Calculated properties

HSE gives a near-interface H interstitial at Al₂O₃ on In₀.₅Ga₀.₅As(110) (8.0 Å into the In0.5Ga0.5As from interface 2, the lower (110) face of In0.5Ga0.5As against Al2O3, bonded to 1 As at charge +1, bonded to 1 Ga at charge -1) (remark: one site in one model; shallow levels aren't counted) a stable charge state for EF from EV to EC in In₀.₅Ga₀.₅As of 1 e.